{"compound": "RbKZn2P2", "space_group": "P-3m1", "method": "DFT-PBEsol", "min. optical phonon freq. at Γ (imag. as negative) [cm⁻¹]": 57.52}